Au-Ni-Al compound AuNi6Al [P4/mmm]; PBEsol; formation energy -0.2 eV per atom
ordered Si0.5Ge0.5O2 [P2_1]; PBE (remark: doubtful: it includes the strain energy of another functional's geometry); formation energy -2.1 eV per atom
GaYAs2 (gallium yttrium arsenide) [P3m1]; PBE; formation energy -0.6 eV per atom
NbZrTi2O8 (niobium zirconium titanium oxide) [P-4m2]; MACE-MPA-0 (machine-learned potential); formation energy -3.0 eV per atom
Mg3InGaO6 (magnesium indium gallium oxide) [R3m]; r2SCAN (remark: doubtful: it includes the strain energy of another functional's geometry); formation energy -2.5 eV per atom
cubic dimagnesium stannide; vdW-DF-cx; formation energy -0.2 eV per atom [experiment: formation enthalpy = -76.57 kJ/mol, or -0.2645 eV/atom (antifluorite, 300 K)]
Ti2P3I3 [Pm]; LDA (remark: doubtful: it includes the strain energy of another functional's geometry); formation energy -0.7 eV per atom
BaSrHf2Ag4Bi4 [R3m]; PBE (remark: doubtful: it includes the strain energy of another functional's geometry); formation energy -0.1 eV per atom
Sr2Ni2O5 (strontium nickel oxide) [P4/mmm]; rVV10 (remark: doubtful: it includes the strain energy of another functional's geometry); formation energy -1.9 eV per atom
HfGeSi2O8 [P2/m]; MACE-MPA-0+D3(BJ) (machine-learned potential); formation energy -2.8 eV per atom
PbSi2N4 [Pm]; WC (remark: doubtful: it includes the strain energy of another functional's geometry); formation energy -0.4 eV per atom
CrS2 [Fd-3m]; PET-OMat-S (machine-learned potential); formation energy -0.5 eV per atom
MoCoNiSi6 (molybdenum cobalt nickel silicide) [I4mm]; PBE; formation energy -0.3 eV per atom
WTaSe2Te2 [P3m1]; LDA+SOC (remark: doubtful: it includes the strain energy of another functional's geometry); formation energy -0.4 eV per atom
ordered NiGe0.25Si0.75 [Pm]; r2SCAN+rVV10 (remark: doubtful: it includes the strain energy of another functional's geometry); formation energy -0.4 eV per atom
ZrSiC2 [P3m1]; MACE-MPA-0 (machine-learned potential); formation energy 0.0 eV per atom
ZnCuSi2 (zinc copper silicide) [Pmn2_1]; PET-OMat-S (machine-learned potential); formation energy 0.2 eV per atom
Al-Ta-Co compound Al2TaCo3 [Cm]; WC (remark: doubtful: it includes the strain energy of another functional's geometry); formation energy -0.2 eV per atom
Hg-Ga compound Hg2Ga [P-62m]; PBEsol; formation energy 0.0 eV per atom
CdPbSeTe [Pmm2]; PBE; formation energy -0.4 eV per atom
YLaAl2O6 (yttrium lanthanum aluminum oxide) [P2_1/c]; PBE (remark: doubtful: it includes the strain energy of another functional's geometry); formation energy -3.0 eV per atom
Au-In compound AuIn [Cm]; PBEsol; formation energy -0.1 eV per atom [experiment: AuIn (phase not stated): formation enthalpy = -10.8 kcal/mol (298.15 K)]
MnReS4 (manganese rhenium sulfide) [P2/m]; RPBE (remark: doubtful: it includes the strain energy of another functional's geometry); formation energy -0.2 eV per atom
ordered AlAs0.5Sb0.5 [R3m]; PBE; formation energy -0.3 eV per atom
CuAl2SnO6 (copper aluminum tin oxide) [P-3m1]; PBE+D3(BJ); formation energy -1.9 eV per atom
Re5As4 [I4/m]; AM05; formation energy 0.2 eV per atom
LiNbO3-type zinc metagermanate; TPSS; formation energy -1.6 eV per atom
Ca3Co3B4O12 [R3]; PBE+U; formation energy -2.6 eV per atom
NaKNbSe2 [P3m1]; PBEsol (remark: doubtful: it includes the strain energy of another functional's geometry); formation energy -0.6 eV per atom
PbTe [Pm-3m]; WC; formation energy -0.2 eV per atom [experiment: PbTe (Fm-3m): formation enthalpy = -70.71 kJ/mol]
PdNi7Ge7Si [Pm]; SevenNet-l3i5 (machine-learned potential); formation energy -0.4 eV per atom
WSnS4 (tungsten tin sulfide) [Imma]; r2SCAN; formation energy -0.5 eV per atom